DFT results

α-cristobalite SiO2(101) with 4.9 Cl per nm², reaction Cl* + Hf(MeCp)2Me(OMe) → Me* + Hf(MeCp)2Cl(OMe) (Hf(MeCp)2Me(OMe) = methoxo(methyl)bis(methylcyclopentadienyl)hafnium), 1.63 nm² cell; r2SCAN+rVV10; Bader charge of the reacting Si atom at the transition state 3.22 e; Bader charge of the reacting Cl atom at the transition state -0.78 e; Bader charge of the reacting Hf atom at the transition state 2.30 e; Bader charge of the reacting C atom at the transition state -0.63 e